Simulation summary

optB88-vdW gives Ir3Fe (space group P4/mmm) an electronic DOS in a window of about ±0.4 eV centered on the Fermi energy of 1.119 states/eV per atom and a maximum spin magnetic moment on a single atom of 2.140 Bohr magnetons.